Computed values

Zn3Ir3Co2 (space group Pmmn), 2 + 2 superlattice; PBEsol (remark: doubtful); ρ$_{calc}$: 14.36 g/cm³; mean distance to the closest neighbouring atom: 2.597 Å; lattice parameter a: 3.741 Å; b lattice parameter: 7.517 Å; lattice parameter c: 7.326 Å; Ir–neighbour distance averaged over the 12 closest atoms: 2.625 Å
LuY (space group P$\bar{3}$m1, #164), superlattice with a 4 + 4 repeat; r²SCAN; ρ$_{calc}$: 7.023 g/cm³; mean distance to the closest neighbouring atom: 3.456 Å; lattice parameter a: 3.590 Å; lattice parameter c: 22.36 Å; Lu–neighbour distance averaged over the 12 closest atoms: 3.504 Å; Y–neighbour distance averaged over the 12 closest atoms: 3.566 Å
Se$_4$WZr (space group R3m, #160), superlattice with a 1 + 1 repeat; r2SCAN+rVV10; ρ$_{calc}$: 7.180 g/cm³; mean distance to the closest neighbouring atom: 2.615 Å; lattice parameter a: 3.491 Å; lattice parameter c: 38.85 Å; Zr–neighbour distance averaged over the 6 closest atoms: 2.658 Å; W–neighbour distance averaged over the 6 closest atoms: 2.573 Å
FeLaPdSb$_2$ (space group P4/nmm, #129); r²SCAN; ρ$_{calc}$: 8.538 g/cm³; mean distance to the closest neighbouring atom: 2.714 Å; lattice parameter a: 4.572 Å; lattice parameter c: 10.14 Å; Fe–neighbour distance averaged over the 5 closest atoms: 2.532 Å
Sc2BiSb (space group P3m1), 4 + 4 superlattice; r²SCAN; ρ$_{calc}$: 6.557 g/cm³; mean distance to the closest neighbouring atom: 2.973 Å; lattice parameter a: 4.214 Å; lattice parameter c: 27.71 Å; Sb–neighbour distance averaged over the 6 closest atoms: 2.966 Å; Bi–neighbour distance averaged over the 6 closest atoms: 3.007 Å
CoMnTi$_2$W$_4$ (space group P$\bar{4}$m2, #115), superlattice with a 1 + 1 repeat; PBEsol; ρ$_{calc}$: 13.70 g/cm³; mean distance to the closest neighbouring atom: 2.618 Å; lattice parameter a: 4.341 Å; lattice parameter c: 6.078 Å; Mn–neighbour distance averaged over the 8 closest atoms: 2.614 Å; Co–neighbour distance averaged over the 8 closest atoms: 2.614 Å
LaZrP2 (space group R-3m); r²SCAN; ρ$_{calc}$: 5.402 g/cm³; mean distance to the closest neighbouring atom: 2.765 Å; lattice parameter a: 3.952 Å; lattice parameter c: 19.91 Å; La–neighbour distance averaged over the 6 closest atoms: 2.948 Å
Co$_3$Cu$_2$Ni$_3$ (space group Pmm2, #25), superlattice with a 1 + 1 repeat; PBEsol; ρ$_{calc}$: 9.379 g/cm³; mean distance to the closest neighbouring atom: 2.439 Å; lattice parameter a: 2.445 Å; b lattice parameter: 8.074 Å; lattice parameter c: 4.306 Å; Ni–neighbour distance averaged over the 12 closest atoms: 2.469 Å
AgC$_2$N$_3$ (space group Cmcm, #63); HSE06+D3; ρ$_{calc}$: 3.116 g/cm³; mean distance to the closest neighbouring atom: 1.329 Å; lattice parameter c: 16.13 Å; Ag–neighbour distance averaged over the 2 closest atoms: 2.038 Å
BaCaO6PbZr (space group Cm, #8), superlattice period 1 + 1; HSE06; ρ$_{calc}$: 6.664 g/cm³; mean distance to the closest neighbouring atom: 2.174 Å; lattice parameter a: 10.09 Å; b lattice parameter: 5.916 Å; lattice parameter c: 5.853 Å; lattice angle β of the conventional cell: 125.3 deg
Hf$_2$Si$_4$TaW$_4$Zr (space group Aem2, #39), superlattice with a 2 + 2 repeat; r²SCAN; ρ$_{calc}$: 12.86 g/cm³; mean distance to the closest neighbouring atom: 2.592 Å; lattice parameter a: 17.70 Å; b lattice parameter: 5.082 Å; lattice parameter c: 8.481 Å; Ta–neighbour distance averaged over the 15 closest atoms: 2.991 Å
CHfMgNb (space group P2/c, #13), superlattice with a 2 + 2 repeat; r²SCAN; ρ$_{calc}$: 7.534 g/cm³; mean distance to the closest neighbouring atom: 2.421 Å; lattice parameter a: 7.974 Å; b lattice parameter: 6.465 Å; lattice parameter c: 5.482 Å; lattice angle β of the conventional cell: 106.3 deg
MgMnSe$_2$ (space group P4/nmm, #129), superlattice with a 4 + 4 repeat; r²SCAN (remark: not the ground state); ρ$_{calc}$: 4.816 g/cm³; mean distance to the closest neighbouring atom: 2.731 Å; lattice parameter a: 3.867 Å; lattice parameter c: 21.88 Å; Mg–neighbour distance averaged over the 6 closest atoms: 2.735 Å; Mn–neighbour distance averaged over the 6 closest atoms: 2.733 Å
Nb2S (space group P4/nmm); r2SCAN+D3(BJ); ρ$_{calc}$: 7.139 g/cm³; mean distance to the closest neighbouring atom: 2.564 Å; lattice parameter a: 3.330 Å; lattice parameter c: 9.139 Å; Nb–neighbour distance averaged over the 4 closest atoms: 2.647 Å
CsBiTe2 (space group R3m); HSE06; ρ$_{calc}$: 6.030 g/cm³; mean distance to the closest neighbouring atom: 3.326 Å; lattice parameter a: 4.602 Å; lattice parameter c: 26.90 Å; Bi–neighbour distance averaged over the 6 closest atoms: 3.164 Å
Co$_6$FeGa$_4$Mn (space group Cmmm, #65), superlattice with a 2 + 2 repeat; PBEsol; ρ$_{calc}$: 8.968 g/cm³; mean distance to the closest neighbouring atom: 2.435 Å; lattice parameter a: 3.976 Å; b lattice parameter: 11.94 Å; lattice parameter c: 11.59 Å; Mn–neighbour distance averaged over the 14 closest atoms: 2.615 Å